Calculated properties

formula & system & method & remark & result \\
\hline
am-SiO$_2$ with a surface OH concentration of 4.1 per nm² & C atom (in C4H12NSi; bonded to N and 3 C) of the adsorbed product of the step O-H* + SiH2(NHtBu)2 → O-SiH2(NHtBu)* + tBuNH2, adsorption density 0.69 nm⁻² & HSE06 ΔSCF on r2SCAN+rVV10 geometries & not checked against measurements; one small patch, and a learned potential made the glass; the surface is metastable, as it has a lower form; the product may have lower forms & core-level C 1s binding-energy shift (relative to C bonded to N and 3 C in gaseous SiH2(NHtBu)2) 0.18 eV \\
HfO$_2$($\bar{1}$11) (monoclinic, clean surface) & C atom (in C4H10N; bonded to 2 H, N and C; one of 2 alike) of the adsorbed product of the step SiH2(NEt2)2 → SiH2(NEt2)* + NEt2*, adsorption density 0.76 nm⁻² & PBEsol ΔSCF on r2SCAN+rVV10 geometries & not checked against measurements; the product may have lower forms & C 1s binding energy shift relative to gas-phase SiH2[N(C2H5)2]2 (C bonded to 2 H, N and C) -1.29 eV \\